DFT results

| compound | symmetry | system | functional | remark | total magnetization of the cell [μB] |
|---|---|---|---|---|---|
| VHf3TaS10 | No. 156 | Hf(i)^{×}, 45-atom host supercell | DFT-r2SCAN | doubtful | 3.41 |